Calculated properties

When the surface reaction BH3(ads) + F(ads) → BH2(ads) + HF(ads) on Ir(211) is calculated with harmonic transition-state theory on RPBE//rev-vdW-DF2 (remark: an earlier saddle may be higher), the log10 of the forward rate constant in site⁻¹ s⁻¹ at 200 °C and unit coverages is 7.9, the log10 of the forward rate constant in site⁻¹ s⁻¹ at 300 °C and unit coverages is 8.9, the log10 of the forward rate constant in site⁻¹ s⁻¹ at 400 °C and unit coverages is 9.6 and the log10 of the reverse reaction rate per site in s⁻¹ at unit coverages and 300 °C is 7.2.

When dissociation of adsorbed Ru(CH2CHCHCH2) into Ru* and CH2CHCHCH2* on Ru(10-11) is calculated with harmonic transition-state theory on optB88-vdW//rev-vdW-DF2 (remark: the same calculation in rev-vdW-DF2 missed its lab check on barriers), the log10 k_f(200 °C) in s⁻¹ is 8.9, the log10 k_f(300 °C) in s⁻¹ is 9.5, the log10 k_f(400 °C) in s⁻¹ is 9.9 and the log10 of the reverse reaction rate per site in s⁻¹ at unit coverages and 300 °C is 9.0.

When the reaction Al(C2H5)(CH3)* → Al(C2H5)* + CH3* on Al-terminated Al3Ta(110) is calculated with harmonic transition-state theory on RPBE//rev-vdW-DF2 (remark: the saddle has no imaginary mode on a rigid slab), the log10 k_f(200 °C) in s⁻¹ is 8.5, the log10 k_f(300 °C) in s⁻¹ is 9.1, the log10 k_f(400 °C) in s⁻¹ is 9.5 and the log10 of the reverse reaction rate per site in s⁻¹ at unit coverages and 300 °C is 10.0.

When CH3Cl(ads) → CH3(ads) + Cl(ads) on RhAl(110) with mixed Al/Rh termination is calculated with harmonic transition-state theory on RPBE//rev-vdW-DF2, the log10 k_f(200 °C) in s⁻¹ is 6.0, the log10 k_f(300 °C) in s⁻¹ is 7.4, the log10 k_f(400 °C) in s⁻¹ is 8.3, the log10 of the reverse reaction rate per site in s⁻¹ at unit coverages and 300 °C is 0.5 and the common logarithm of the reaction probability per molecule striking the surface from the gas at 300 °C is -8.9.

We ran harmonic transition-state theory on optB88-vdW//rev-vdW-DF2 on scission of surface-bound CHCHCCCH into surface-bound CHCHC and CHC on the Ni/Si termination of NiSi(111) (remark: the same calculation in rev-vdW-DF2 missed its lab check on barriers; no saddle was found on the path) and found that its log10 k_f(200 °C) in s⁻¹ is -4.1, its log10 k_f(300 °C) in s⁻¹ is -0.9, its log10 k_f(400 °C) in s⁻¹ is 1.4 and its log10 of the reverse reaction rate per site in s⁻¹ at unit coverages and 300 °C is 3.0.

When *CHCHCHCHCH → *CHCHCHCCH + *H on TaSi2(10-12) (Si-terminated) is calculated with harmonic transition-state theory on RPBE//rev-vdW-DF2 (remark: the surface itself rearranges), the log10 k_f(200 °C) in s⁻¹ is 5.5, the log10 k_f(300 °C) in s⁻¹ is 6.9, the log10 k_f(400 °C) in s⁻¹ is 7.9 and the log10 of the reverse reaction rate per site in s⁻¹ at unit coverages and 300 °C is 4.3.

When SiFI2* dissociation into SiI2* and F* on the Si-terminated C49-TiSi2(021) surface (a < c < b) is calculated with harmonic transition-state theory on rev-vdW-DF2 (remark: this method missed its lab check on barriers; the surface itself rearranges; only an estimate, as no saddle converged), the log10 k_f(200 °C) in s⁻¹ is 6.6, the log10 k_f(300 °C) in s⁻¹ is 7.7 and the log10 k_f(400 °C) in s⁻¹ is 8.4.

When *CH2CHCHC → *CHCHCHC + *H on Al3Ti(110) (Al-terminated) is calculated with harmonic transition-state theory on RPBE//rev-vdW-DF2, the log10 k_f(200 °C) in s⁻¹ is 0.9, the log10 k_f(300 °C) in s⁻¹ is 3.1, the log10 k_f(400 °C) in s⁻¹ is 4.7 and the log10 of the reverse reaction rate per site in s⁻¹ at unit coverages and 300 °C is 3.1.

When the reaction BC* → B* + C* on Al/Co-terminated CoAl(110) is calculated with harmonic transition-state theory on optB88-vdW//rev-vdW-DF2 (remark: the same calculation in rev-vdW-DF2 missed its lab check on barriers; the saddle has no imaginary mode on a rigid slab), the log10 k_f(200 °C) in s⁻¹ is 4.2, the log10 k_f(300 °C) in s⁻¹ is 5.7, the log10 k_f(400 °C) in s⁻¹ is 6.8 and the log10 of the reverse reaction rate per site in s⁻¹ at unit coverages and 300 °C is 1.3.

When the decomposition of adsorbed Al(N(CH3)2)2Cl to adsorbed Al(N(CH3)2)2 and adsorbed Cl on γ-TiAl(110) with Al termination is calculated with harmonic transition-state theory on r2SCAN+rVV10//rev-vdW-DF2 (remark: the same calculation in rev-vdW-DF2 missed its lab check on barriers; the slab's lower magnetic state isn't used), the log10 k_f(200 °C) in s⁻¹ is 7.9, the log10 k_f(300 °C) in s⁻¹ is 8.8, the log10 k_f(400 °C) in s⁻¹ is 9.4, the log10 of the reverse reaction rate per site in s⁻¹ at unit coverages and 300 °C is 11.3 and the common logarithm of the reaction probability per molecule striking the surface from the gas at 300 °C is 0.0.

We ran harmonic transition-state theory on optB88-vdW//rev-vdW-DF2 on the reaction CHNH* → HCN* + H* on Si-terminated CoSi2(111) (remark: the same calculation in rev-vdW-DF2 missed its lab check on barriers) and found that its log10 k_f(200 °C) in s⁻¹ is 0.1, its log10 k_f(300 °C) in s⁻¹ is 2.4, its log10 k_f(400 °C) in s⁻¹ is 4.0 and its log10 of the reverse reaction rate per site in s⁻¹ at unit coverages and 300 °C is 3.0.

When dissociation of adsorbed Rh(C2H4) into Rh* and C2H4* on Rh(111) is calculated with harmonic transition-state theory on RPBE//rev-vdW-DF2, the log10 k_f(200 °C) in s⁻¹ is 3.4, the log10 k_f(300 °C) in s⁻¹ is 4.9, the log10 k_f(400 °C) in s⁻¹ is 6.0 and the log10 of the reverse reaction rate per site in s⁻¹ at unit coverages and 300 °C is 10.4.

We ran harmonic transition-state theory on optB88-vdW//rev-vdW-DF2 on the dissociation of adsorbed HCl into adsorbed Cl and H on Mo(110) (remark: the same calculation in rev-vdW-DF2 missed its lab check on barriers; probably too high; no saddle, as the path falls straight to the products) and found that its log10 k_f(200 °C) in s⁻¹ is 11.9, its log10 k_f(300 °C) in s⁻¹ is 12.2, its log10 k_f(400 °C) in s⁻¹ is 12.4, its log10 of the reverse reaction rate per site in s⁻¹ at unit coverages and 300 °C is -7.7 and its common logarithm of the reaction probability per molecule striking the surface from the gas at 300 °C is 0.0.

When Al(CH3)2Cl(ads) → Al(CH3)2(ads) + Cl(ads) on θ-CuAl2(001) (Al termination, Cu precoverage 21.9 nm⁻²) (1.46 nm² surface supercell) is calculated with harmonic transition-state theory on RPBE//rev-vdW-DF2 (remark: the surface itself rearranges; the layer rearranges into a lower form than its reference; an adsorbed state may be short-lived; it may split as it lands; the layer has a lower arrangement that the search missed; the barrier may be too high, as the path starts above the reactants' lowest state; counts from the reactant's rearranged layer; the top may be too high, as its layer is in a higher form than the reactant's; the layer is metastable), the log10 k_f(200 °C) in s⁻¹ is 1.4, the log10 k_f(300 °C) in s⁻¹ is 3.5 and the log10 k_f(400 °C) in s⁻¹ is 4.9.

We ran harmonic transition-state theory on optB88-vdW//rev-vdW-DF2 on the reaction CH3NH2* → CH3* + NH2* on Si-terminated tetragonal MoSi2(112) (remark: the same calculation in rev-vdW-DF2 missed its lab check on barriers) and found that its log10 k_f(200 °C) in s⁻¹ is -3.1, its log10 k_f(300 °C) in s⁻¹ is -0.3, its log10 k_f(400 °C) in s⁻¹ is 1.7, its log10 of the reverse reaction rate per site in s⁻¹ at unit coverages and 300 °C is -13.0 and its common logarithm of the reaction probability per molecule striking the surface from the gas at 300 °C is -6.7.

When the reaction Ru(Cp)* + H* → Ru* + CpH* on Al-terminated RuAl(100) is calculated with harmonic transition-state theory on RPBE//rev-vdW-DF2 (remark: the path may rise further; only an estimate, as no saddle converged), the log10 of the forward rate constant in site⁻¹ s⁻¹ at 200 °C and unit coverages is -11.4, the log10 of the forward rate constant in site⁻¹ s⁻¹ at 300 °C and unit coverages is -6.9, the log10 of the forward rate constant in site⁻¹ s⁻¹ at 400 °C and unit coverages is -3.7 and the log10 of the reverse reaction rate per site in s⁻¹ at unit coverages and 300 °C is 8.0.

We ran harmonic transition-state theory on optB88-vdW//rev-vdW-DF2 on breakdown of H2 already adsorbed on mixed cobalt/silicon-terminated CoSi(100) into 2 adsorbed hydrogen atoms (remark: the same calculation in rev-vdW-DF2 missed its lab check on barriers) and found that its log10 k_f(200 °C) in s⁻¹ is 9.2, its log10 k_f(300 °C) in s⁻¹ is 9.9, its log10 k_f(400 °C) in s⁻¹ is 10.4, its log10 of the reverse reaction rate per site in s⁻¹ at unit coverages and 300 °C is 11.6 and its common logarithm of the reaction probability per molecule striking the surface from the gas at 300 °C is -0.5.

When the reaction Sc(C2H5)Cl2* + H* → ScCl2* + C2H6* on Al/Sc-terminated Al3Sc(111) is calculated with harmonic transition-state theory on rev-vdW-DF2 (remark: this method missed its lab check on barriers), the log10 of the forward rate constant in site⁻¹ s⁻¹ at 200 °C and unit coverages is 0.2, the log10 of the forward rate constant in site⁻¹ s⁻¹ at 300 °C and unit coverages is 2.6, the log10 of the forward rate constant in site⁻¹ s⁻¹ at 400 °C and unit coverages is 4.3 and the log10 of the reverse reaction rate per site in s⁻¹ at unit coverages and 300 °C is 2.5.

We ran harmonic transition-state theory on rev-vdW-DF2 on *SiHBr3 → *SiBr3 + *H on Mo3Si(110) (Si-terminated) (remark: this method missed its lab check on barriers; the barrier may be too low, as DFT didn't follow the whole path; it probably has a faster way to split) and found that its log10 k_f(200 °C) in s⁻¹ is 9.7, its log10 k_f(300 °C) in s⁻¹ is 10.2, its log10 k_f(400 °C) in s⁻¹ is 10.6, its log10 of the reverse reaction rate per site in s⁻¹ at unit coverages and 300 °C is -0.2 and its common logarithm of the reaction probability per molecule striking the surface from the gas at 300 °C is -1.6.

When the surface reaction MoO(OH)Br2(ads) + H(ads) → MoOBr2(ads) + H2O(ads) on Mo/N-terminated β-Mo2N(001) is calculated with harmonic transition-state theory on optB88-vdW//rev-vdW-DF2 (remark: the same calculation in rev-vdW-DF2 missed its lab check on barriers; the saddle is only one stage's, and another may be higher; DFT didn't follow the whole path), the log10 of the forward rate constant in site⁻¹ s⁻¹ at 200 °C and unit coverages is -7.5, the log10 of the forward rate constant in site⁻¹ s⁻¹ at 300 °C and unit coverages is -3.8, the log10 of the forward rate constant in site⁻¹ s⁻¹ at 400 °C and unit coverages is -1.2 and the log10 of the reverse reaction rate per site in s⁻¹ at unit coverages and 300 °C is 9.2.

We ran harmonic transition-state theory on rev-vdW-DF2 on the reaction W(C2H5)Cl4* → W(C2H4)Cl4* + H* on W(110) (remark: this method missed its lab check on barriers) and found that its log10 k_f(200 °C) in s⁻¹ is 5.1, its log10 k_f(300 °C) in s⁻¹ is 6.4, its log10 k_f(400 °C) in s⁻¹ is 7.3 and its log10 of the reverse reaction rate per site in s⁻¹ at unit coverages and 300 °C is -2.4.

We ran harmonic transition-state theory on RPBE//rev-vdW-DF2 on the reaction CH3CHCH* → CH2CHCH* + H* on Si-terminated NiSi2(111) and found that its log10 k_f(200 °C) in s⁻¹ is -1.3, its log10 k_f(300 °C) in s⁻¹ is 1.0, its log10 k_f(400 °C) in s⁻¹ is 2.6 and its log10 of the reverse reaction rate per site in s⁻¹ at unit coverages and 300 °C is 4.2.

When the reaction SiBr3* → SiBr2* + Br* on Si-terminated tetragonal WSi2(112) is calculated with harmonic transition-state theory on optB88-vdW//rev-vdW-DF2 (remark: the same calculation in rev-vdW-DF2 missed its lab check on barriers; the saddle has no imaginary mode on a rigid slab; the saddle is mainly another motion than the bond's breaking), the log10 k_f(200 °C) in s⁻¹ is 9.7, the log10 k_f(300 °C) in s⁻¹ is 10.1, the log10 k_f(400 °C) in s⁻¹ is 10.4 and the log10 of the reverse reaction rate per site in s⁻¹ at unit coverages and 300 °C is 6.2.

When the reaction SiCl3CH2CHCH2* → CH2CHCH2* + SiCl3* on Si-terminated IrSi(011) (axes b < a < c) is calculated with harmonic transition-state theory on optB88-vdW//rev-vdW-DF2 (remark: the same calculation in rev-vdW-DF2 missed its lab check on barriers), the log10 k_f(200 °C) in s⁻¹ is -1.1, the log10 k_f(300 °C) in s⁻¹ is 1.6, the log10 k_f(400 °C) in s⁻¹ is 3.4, the log10 of the reverse reaction rate per site in s⁻¹ at unit coverages and 300 °C is -7.8 and the common logarithm of the reaction probability per molecule striking the surface from the gas at 300 °C is -6.7.

We ran harmonic transition-state theory on r2SCAN+rVV10//rev-vdW-DF2 on the reaction cyclo[CH(SiH3)CHCHCHCH]* → (Cp)* + SiH3* on Sc/Si-terminated ScSi(010) (axes c < a < b) (remark: the same calculation in rev-vdW-DF2 missed its lab check on barriers; the program warned about an electronic state) and found that its log10 k_f(200 °C) in s⁻¹ is 8.7, its log10 k_f(300 °C) in s⁻¹ is 9.5 and its log10 k_f(400 °C) in s⁻¹ is 10.1.

We ran harmonic transition-state theory on RPBE//rev-vdW-DF2 on Ta(NH2)Br3* dissociation to Ta(NH2)Br2* + Br* over ε-TaN(10-11) with N termination (remark: no saddle, as the path falls straight to the products) and found that its log10 k_f(200 °C) in s⁻¹ is 13.0, its log10 k_f(300 °C) in s⁻¹ is 13.1, its log10 k_f(400 °C) in s⁻¹ is 13.1 and its log10 of the reverse reaction rate per site in s⁻¹ at unit coverages and 300 °C is 5.3.

When the reaction CH3N(C)CH2C(CH2)O* → CH3N(C)CH2C(CH)O* + H* on Ni(111) is calculated with harmonic transition-state theory on r2SCAN+rVV10//rev-vdW-DF2 (remark: the same calculation in rev-vdW-DF2 missed its lab check on barriers), the log10 k_f(200 °C) in s⁻¹ is 6.8, the log10 k_f(300 °C) in s⁻¹ is 7.9, the log10 k_f(400 °C) in s⁻¹ is 8.7 and the log10 of the reverse reaction rate per site in s⁻¹ at unit coverages and 300 °C is 8.3.

When CCCHO* dissociation to CCCO* + H* at the (111) surface of copper is calculated with harmonic transition-state theory on r2SCAN+rVV10//rev-vdW-DF2 (remark: the same calculation in rev-vdW-DF2 missed its lab check on barriers), the log10 k_f(200 °C) in s⁻¹ is 1.5, the log10 k_f(300 °C) in s⁻¹ is 3.5, the log10 k_f(400 °C) in s⁻¹ is 5.0 and the log10 of the reverse reaction rate per site in s⁻¹ at unit coverages and 300 °C is 5.8.

We ran harmonic transition-state theory on r2SCAN+rVV10//rev-vdW-DF2 on HCO* dissociation to CO* + H* over the Ru/Si-terminated CsCl-type RuSi(110) slab (remark: the same calculation in rev-vdW-DF2 missed its lab check on barriers; the saddle is mainly another motion than the bond's breaking) and found that its log10 k_f(200 °C) in s⁻¹ is 9.8, its log10 k_f(300 °C) in s⁻¹ is 10.5, its log10 k_f(400 °C) in s⁻¹ is 11.0 and its log10 of the reverse reaction rate per site in s⁻¹ at unit coverages and 300 °C is -0.4.

When dissociation of adsorbed cyclo[C(CH2CH3)CH2CH2CH2CH] into cyclo[C(CH2CH3)CH2CH2CHCH]* and H* on Co(0001) is calculated with harmonic transition-state theory on rev-vdW-DF2 (remark: this method missed its lab check on barriers), the log10 k_f(200 °C) in s⁻¹ is 10.3, the log10 k_f(300 °C) in s⁻¹ is 10.8, the log10 k_f(400 °C) in s⁻¹ is 11.2, the log10 of the reverse reaction rate per site in s⁻¹ at unit coverages and 300 °C is 8.4 and the common logarithm of the reaction probability per molecule striking the surface from the gas at 300 °C is 0.0.

We ran harmonic transition-state theory on rev-vdW-DF2 on CH3CCHN(CH3)CH3(ads) → CH3CCN(CH3)CH3(ads) + H(ads) on NiAl(110) with mixed Al/Ni termination (remark: this method missed its lab check on barriers) and found that its log10 k_f(200 °C) in s⁻¹ is 7.3, its log10 k_f(300 °C) in s⁻¹ is 8.4, its log10 k_f(400 °C) in s⁻¹ is 9.2 and its log10 of the reverse reaction rate per site in s⁻¹ at unit coverages and 300 °C is 6.9.

When the reaction SiHOCH3* → SiOCH3* + H* on Si-terminated NbSi2(10-12) is calculated with harmonic transition-state theory on optB88-vdW//rev-vdW-DF2 (remark: the same calculation in rev-vdW-DF2 missed its lab check on barriers; the surface itself rearranges), the log10 k_f(200 °C) in s⁻¹ is 11.6, the log10 k_f(300 °C) in s⁻¹ is 11.9 and the log10 k_f(400 °C) in s⁻¹ is 12.2.